DFT results

harmonic transition-state theory on rev-vdW-DF2 run on MoOF4* → MoOF3* + F* on Mo(110) precovered with 7.1 CH3/nm², lateral cell area: 1.12 nm² (remark: this method missed its lab check on clean surfaces' barriers; the barrier may be too high, as the path starts above the reactants' lowest state; the layer rearranges into a higher form than its reference, and a lower one may exist; any barrier to entering the layer is left out; may be too fast, as any rise to the separated fragments isn't counted) finished: log10 of the reaction probability per collision from the gas (300 °C, if the layer doesn't block it) = 0.0
harmonic transition-state theory on optB88-vdW//rev-vdW-DF2 run on bond scission in RuCl2(CO)3* to give RuCl2(CO)2* and CO* on Ru(0001) with a pre-existing CH3 adlayer of density 3.9 nm⁻², lateral cell area: 1.02 nm² (remark: the same calculation in rev-vdW-DF2 missed its lab check on clean surfaces' barriers; may be too fast, as any rise to the separated fragments isn't counted) finished: log10 of the reaction probability per collision from the gas (300 °C, if the layer doesn't block it) = 0.0
harmonic transition-state theory on optB88-vdW//rev-vdW-DF2 run on iodine loss from adsorbed CH3CH2I (CH3CH2I* → C2H5* + I*) on the Rh(111) slab carrying 1.9 preadsorbed C5H4Me groups per nm², lateral cell area: 1.57 nm² (remark: the same calculation in rev-vdW-DF2 missed its lab check on clean surfaces' barriers; any barrier to entering the layer is left out) finished: log10 of the reaction probability per collision from the gas (300 °C, if the layer doesn't block it) = 0.0
harmonic transition-state theory on RPBE//rev-vdW-DF2 run on reaction Ir(EtCp)(chd)* → Ir(cyclo[CH2CHCHCHCHCH])(EtCp)* + H* on Ir(111) precovered with 1.2 (EtCp) per nm², 1.61 nm² cell, chd: 1,3-cyclohexadiene (remark: any barrier to entering the layer is left out; may be too fast, as any rise to the separated fragments isn't counted) finished: log10 of the reaction probability per collision from the gas (300 °C, if the layer doesn't block it) = -15.0